amorphous HfO2 on amorphous In3GaZn2O8, In atom (bonded to 1 H at 1.83 Å and 4 O at 2.02 to 2.19 Å; bonded to the added H; 1.3 Å into the amorphous In3GaZn2O8 from the interface) at an O vacancy with added 2 H (charge +2; 1.3 Å into the amorphous In3GaZn2O8 from the interface) in a stack
functional: r2SCAN ΔSCF on HSE06 geometries
remark: atoms' shifts narrowly missed their lab check; one small model of the interface
In 3d BE shift (reference: mean peak position inside the amorphous In$_{3}$GaZn$_{2}$O$_{8}$, defect absent): 0.47 eV

amorphous HfO$_{2}$/amorphous InGa$_{3}$Zn$_{2}$O$_{8}$ heterostructure, In atom (bonded to 5 O at 2.05 to 2.26 Å; 2.3 Å from the defect's centre; 1.3 Å into the amorphous InGa3Zn2O8 from the interface) at an O vacancy with added 2 F (charge 0; 0.3 Å into the amorphous HfO2 from the interface) in a stack
functional: HSE06 ΔSCF
remark: atoms' shifts narrowly missed their lab check; one small model of the interface
In 3d binding energy shift with respect to the same atom without the defect: 0.19 eV

amorphous In-Ga-Zn oxide (In:Ga:Zn = 3:2:1), In atom (neighbours O at 2.07, 2.12, 2.23, 2.39 and 2.39 Å; H at 1.77 Å; nearest metal In at 3.12 Å; 1.77 Å from the defect) at an O vacancy holding two H (charge 0; as two H on metals; the missing O was bonded to 3 In and 1 Ga; nearest metals In at 2.1 Å, Ga at 2.2 Å, In at 2.4 Å, In at 2.4 Å and Ga at 3.7 Å)
functional: LAK ΔSCF on r2SCAN geometries
remark: not checked against measurements; a learned potential made the glass
ΔE$_{B}$(In 3d) with respect to the pristine-film In average: -0.20 eV

amorphous phase of In-Ga-Zn-O with 2:1:1 cation stoichiometry, In atom (with a share of the trapped electrons; neighbours O at 2.17, 2.21, 2.25 and 2.44 Å; nearest metal Ga at 3.18 Å; 4.09 Å from the defect) at interstitial H (charge -1; as a hydroxyl; nearest metals Ga at 2.2 Å, Zn at 2.3 Å, In at 2.4 Å, In at 3.0 Å and In at 3.0 Å)
functional: HSE06 ΔSCF on r2SCAN geometries
remark: not checked against measurements; a learned potential made the glass; it may ionize in a larger cell; metals trap two of the electrons, and in HSE06 such forms are almost never as stable as charge +1; without the cell's charged background, about 0.2 eV higher per unit of positive charge
ΔE$_{B}$(In 3d) with respect to the pristine-film In average: -1.11 eV

ZB indium phosphide, phosphorus–vacancy defect pair (P$_{\mathrm{In}}$–V$_{\mathrm{In}}$), charge -1, atom: In with 4 P at 2.52 to 2.60 Å, 4.0 Å from the defect
functional: HSE06 ΔSCF on r2SCAN geometries
remark: such values missed their lab check, which had only other elements; one k-point can split like atoms by about 0.3 eV
E$_{B}$(In 3d) − E$_{B}$(In 3d, perfect crystal): -0.56 eV

SiO$_{2}$ on InGaZnO$_{4}$ (both amorphous, model 2), In atom (bonded to 5 O at 2.05 to 2.16 Å; 3.0 Å from the defect's centre; 1.3 Å into the amorphous InGaZnO4 from the interface) at an O vacancy with added H (charge +1; 0.1 Å into the amorphous SiO2 from the interface) in a stack
functional: HSE06 ΔSCF
remark: atoms' shifts narrowly missed their lab check; one small model of the interface; includes a wider rearrangement of the stack
In 3d binding energy shift with respect to the same atom without the defect: 0.40 eV

amorphous phase of In-Ga-Zn-O with 4:1:1 cation stoichiometry, In atom (neighbours O at 2.11, 2.15, 2.25, 2.30 and 2.55 Å; H at 1.80 Å; nearest metal In at 3.15 Å; 1.8 Å from the defect) at an O vacancy holding one H (charge -1; as H on metal; the missing O was bonded to 4 In; nearest metals In at 1.9 Å, In at 1.9 Å, In at 2.2 Å, In at 2.7 Å and In at 3.9 Å)
functional: LAK ΔSCF on r2SCAN geometries
remark: not checked against measurements; a learned potential made the glass; it may ionize in a larger cell; metals trap two of the electrons, and in HSE06 such forms are almost never as stable as charge +1; without the cell's charged background, about 0.2 eV higher per unit of positive charge
ΔE$_{B}$(In 3d) with respect to the pristine-film In average: -0.11 eV

amorphous ternary oxide containing indium and zinc in a mole ratio of 1 to 2, In atom (with a share of the trapped electrons; neighbours O at 2.16, 2.17, 2.22 and 2.34 Å; nearest metal Zn at 2.80 Å; 1.85 Å from the defect) at an O vacancy holding one H (charge -1; as H on metal; the missing O was bonded to 2 In and 2 Zn; nearest metals In at 1.9 Å, Zn at 2.1 Å, Zn at 2.1 Å, In at 2.2 Å and Zn at 3.5 Å)
functional: HSE06 ΔSCF on r2SCAN geometries
remark: not checked against measurements; a learned potential made the glass; it may ionize in a larger cell; metals trap two of the electrons, and in HSE06 such forms are almost never as stable as charge +1; without the cell's charged background, about 0.2 eV higher per unit of positive charge
ΔE$_{B}$(In 3d) with respect to the pristine-film In average: -0.79 eV

amorphous ternary oxide containing indium and zinc in a mole ratio of 2 to 1, In atom (neighbours O at 2.01, 2.04, 2.08, 2.22 and 2.34 Å; nearest metal In at 3.23 Å; 3.64 Å from the defect) at an O vacancy (charge +2; the missing O was bonded to 4 In and 1 Zn; nearest metals Zn at 2.3 Å, In at 2.4 Å, In at 2.4 Å, In at 2.5 Å and In at 2.8 Å)
functional: LAK ΔSCF on r2SCAN geometries
remark: not checked against measurements; a learned potential made the glass; includes a lasting rearrangement of the glass; without the cell's charged background, about 0.2 eV higher per unit of positive charge
ΔE$_{B}$(In 3d) with respect to the pristine-film In average: -0.16 eV

amorphous phase of In-Ga-Zn-O with 3:1:2 cation stoichiometry, In atom (with a share of the trapped electrons; neighbours O at 2.11, 2.20, 2.21 and 2.27 Å; nearest metal In at 3.02 Å; 3.26 Å from the defect) at interstitial H (charge -1; as a hydroxyl; nearest metals Zn at 2.4 Å, Zn at 2.5 Å, Ga at 2.9 Å, Ga at 3.2 Å and In at 3.3 Å)
functional: HSE06 ΔSCF on r2SCAN geometries
remark: not checked against measurements; a learned potential made the glass; it may ionize in a larger cell; metals trap two of the electrons, and in HSE06 such forms are almost never as stable as charge +1; includes a lasting rearrangement of the glass; without the cell's charged background, about 0.2 eV higher per unit of positive charge
ΔE$_{B}$(In 3d) with respect to the pristine-film In average: -0.50 eV

amorphous phase of In-Ga-Zn-O with 3:1:1 cation stoichiometry, In atom (with a share of the trapped electrons; neighbours O at 2.09, 2.10 and 2.11 Å; nearest metal In at 2.74 Å; 2.12 Å from the defect) at an O vacancy (charge 0; the missing O was bonded to 3 In and 1 Zn; nearest metals In at 1.8 Å, In at 2.1 Å, Zn at 2.4 Å, In at 2.4 Å and Ga at 2.9 Å)
functional: LAK ΔSCF on r2SCAN geometries
remark: not checked against measurements; a learned potential made the glass
ΔE$_{B}$(In 3d) with respect to the pristine-film In average: -0.03 eV

amorphous In-Ga oxide (In:Ga = 3:1), In atom (neighbours O at 2.09, 2.14, 2.20, 2.28 and 2.51 Å; H at 1.86 Å; nearest metal In at 3.06 Å; 1.86 Å from the defect) at an O vacancy holding one H (charge +1; as H on metal; the missing O was bonded to 3 In and 1 Ga; nearest metals In at 2.0 Å, In at 2.4 Å, Ga at 2.5 Å, In at 2.6 Å and In at 2.8 Å)
functional: HSE06 ΔSCF on r2SCAN geometries
remark: not checked against measurements; a learned potential made the glass; includes a lasting rearrangement of the glass; without the cell's charged background, about 0.2 eV higher per unit of positive charge
ΔE$_{B}$(In 3d) with respect to the pristine-film In average: -0.02 eV

non-crystalline In$_{2}$O$_{3}$, In atom (neighbours O at 2.00, 2.05, 2.07 and 2.19 Å; nearest metal In at 3.13 Å; 2.56 Å from the defect) at an O vacancy (charge +2; the missing O was bonded to 4 In; nearest metals In at 2.2 Å, In at 2.6 Å, In at 2.7 Å, In at 2.8 Å and In at 3.6 Å)
functional: LAK ΔSCF on r2SCAN geometries
remark: not checked against measurements; a learned potential made the glass; includes a lasting rearrangement of the glass; without the cell's charged background, about 0.2 eV higher per unit of positive charge
ΔE$_{B}$(In 3d) with respect to the pristine-film In average: 0.33 eV

amorphous phase of In-Ga-Zn-O with 10:1:1 cation stoichiometry, nearest metal to an H on metal at interstitial H (charge -1)
functional: r2SCAN ΔSCF
remark: not checked against measurements; a learned potential made the glass; without the cell's charged background, about 0.2 eV higher per unit of positive charge; some sites aren't minima in HSE06; some sites include a lasting rearrangement of the glass; most sites probably have a lower form
average In 3d binding energy shift for 24 sites occupied by In, with respect to the In average in the defect-free film: -0.09 eV
lowest shift in In 3d core-electron binding energy (ΔCEBE) among 24 indium sites, measured from the indium mean in the defect-free film: -0.57 eV
In 3d chemical shift with respect to the average In 3d binding energy in the defect-free film, highest of 24 sites where that atom is indium: 0.33 eV
mean core-level binding-energy shift ΔE$_{B}$ of In 3d (10 sites bonded to 4 O and 1 H, zero at the In average of the defect-free film): 0.05 eV
mean core-level binding-energy shift ΔE$_{B}$ of In 3d (14 sites bonded to 5 O and 1 H, zero at the In average of the defect-free film): -0.19 eV

amorphous ternary oxide containing indium and zinc in a mole ratio of 1 to 1, metal with a share of the trapped electrons at interstitial H (charge -1; with two electrons trapped on metals)
functional: LAK ΔSCF on r2SCAN geometries
remark: not checked against measurements; a learned potential made the glass; without the cell's charged background, about 0.2 eV higher per unit of positive charge; most sites may ionize in a larger cell; some sites aren't minima in HSE06; most sites include a lasting rearrangement of the glass; most sites are probably less stable than at charge +1
average In 3d binding energy shift for 38 sites occupied by In, with respect to the In average in the defect-free film: -0.41 eV
lowest shift in In 3d core-electron binding energy (ΔCEBE) among 38 indium sites, measured from the indium mean in the defect-free film: -1.06 eV
In 3d chemical shift with respect to the average In 3d binding energy in the defect-free film, highest of 38 sites where that atom is indium: 0.04 eV
mean shift in In 3d core-electron binding energy (ΔCEBE) across the 12 sites whose first coordination shell is 3 O, measured from the In average in the defect-free film: -0.45 eV
mean shift in In 3d core-electron binding energy (ΔCEBE) across the 19 sites whose first coordination shell is 4 O, measured from the In average in the defect-free film: -0.39 eV
mean shift in In 3d core-electron binding energy (ΔCEBE) across the 7 sites whose first coordination shell is 5 O, measured from the In average in the defect-free film: -0.38 eV

amorphous In-Zn oxide (In:Zn = 5:1), In atom (with a share of the trapped electrons; neighbours O at 2.10, 2.19 and 2.26 Å; nearest metal In at 3.26 Å; 1.86 Å from the defect) at an O vacancy (charge 0; the missing O was bonded to 4 In; nearest metals In at 1.9 Å, In at 2.3 Å, In at 2.5 Å, In at 2.7 Å and Zn at 3.1 Å)
functional: HSE06 ΔSCF on r2SCAN geometries
remark: not checked against measurements; a learned potential made the glass; it may ionize in a larger cell
ΔE$_{B}$(In 3d) with respect to the pristine-film In average: -0.67 eV